Computed values

zinc-blende gallium phosphide in F4̄3m, technetium replacing gallium, charge -1, spin 1/2, about C3v symmetry, nucleus: Tc with 4 P at 2.29 to 2.33 Å, part of the defect and with the most spin
functional: PBEsol on HSE06 geometries
remark: not checked against measurements
quadrupole coupling constant C_Q of ⁹⁹Tc: 35.3 MHz

wurtzite AlN, Tc_Al, charge -1, spin 5/2, about C3v symmetry, nucleus: Tc with 4 N at 2.14 to 2.15 Å, part of the defect and with the most spin
functional: DD-PBE0 on HSE06 geometries
remark: not checked against measurements
quadrupole coupling constant C_Q of ⁹⁹Tc: 1.95 MHz

InGaZnO4 in P2/m, #10, Tc incorporated on the Ga sublattice, Ga and Zn ordered in rows, charge +1, spin 3/2, about Cs symmetry, nucleus: Tc with 5 O at 1.89 to 2.09 Å, part of the defect and with the most spin
functional: DD-PBE0 on HSE06 geometries
remark: not checked against measurements
quadrupole coupling constant C_Q of ⁹⁹Tc: -53.4 MHz